Computed values

- AgCuHgSnTe4 (I-4): PET-OMAD-S (machine-learned potential) Hill shear modulus 13.66 GPa, VRH-averaged elastic modulus E 37.21 GPa, stiffness matrix element C11 56.33 GPa, stiffness matrix element C12 40.02 GPa, stiffness matrix element C13 39.70 GPa, stiffness matrix element C33 53.69 GPa
- MgRh₅ (P6̄2m, no. 189): AM05 DOS near E_F (about ±0.2 eV) 1.222 states/eV per atom